Computed values

r²SCAN predicts that an O atom (bonded to 1 In, 1 Ga and 2 Zn; 3.33 Å from the defect) at an O vacancy holding one H (charge -1; as H on metal; the missing O was bonded to 2 In, 1 Ga and 1 Zn; nearest metals In at 2.1 Å, Ga at 2.1 Å, Zn at 2.2 Å, In at 2.3 Å and Zn at 3.3 Å) in a-InGaZnO4 (remark: not checked against measurements; a learned potential made the glass; it may ionize in a larger cell; metals trap two of the electrons, and in HSE06 such forms are almost never as stable as charge +1; without the cell's charged background, about 0.2 eV higher per unit of positive charge; with the core hole its sign may differ) has an initial-state O 1s core-level shift (CLS) from the mean O binding energy in the defect-free film of 0.57 eV and an initial-state O 1s core-level binding energy shift relative to the same atom in the defect-free structure of -0.08 eV.